DFT results

The (10-11) surface of Ir3Cu2 (space group R-3m) (9.2 Å film) was studied in HSE06, where its near-Fermi-level density of states (DOS, window half-width ≈ 0.2 eV) equals 0.677 states/eV per atom.
Within r2SCAN, the neutral Inᵢ defect in In₇GaP₇Sb (space group Cm, #8) (32-atom cell) is found to have a calculated energy of the lowest unoccupied state relative to the highest occupied state of 0.000 eV.